Within r2SCAN, intermetallic Au$_{2}$Al$_{2}$Sn [P6$_{3}$/mmc] is found to have a permittivity at 633 nm (ε1) of -5.2 and a permittivity at 633 nm (ε2) of 30. the magnesium silicide Mg$_{3}$Si$_{2}$ [C2/c] was studied in r2SCAN, where its permittivity at 633 nm (ε1) equals 24 and its permittivity at 633 nm (ε2) equals 36. intermetallic Mg$_{5}$InSn$_{3}$ [P6$_{3}$/mcm] was studied in r2SCAN, where its permittivity at 633 nm (ε1) equals -27 and its permittivity at 633 nm (ε2) equals 29. the strontium palladium tin boride Sr$_{2}$Pd$_{6}$SnB [R$\bar{3}$m] was studied in r2SCAN, where its permittivity at 633 nm (ε1) equals -0.01 and its permittivity at 633 nm (ε2) equals 17. Within r2SCAN+rVV10, the niobium nickel sulfide NbNiS$_{2}$ [P2$_{1}$/c] is found to have a permittivity at 633 nm (ε1) of 6.1 and a permittivity at 633 nm (ε2) of 11. the strontium iridium germanide SrIrGe [P4/nmm] was studied in r2SCAN+rVV10, where its permittivity at 633 nm (ε1) equals 4.4 and its permittivity at 633 nm (ε2) equals 15. intermetallic Y$_{3}$Ni$_{4}$Sn$_{4}$ [Immm] was studied in r2SCAN, where its permittivity at 633 nm (ε1) equals -3.2 and its permittivity at 633 nm (ε2) equals 11. SrPF [Cmcm] was studied in r2SCAN, where its permittivity at 633 nm (ε1) equals 0.02 and its permittivity at 633 nm (ε2) equals 0.42.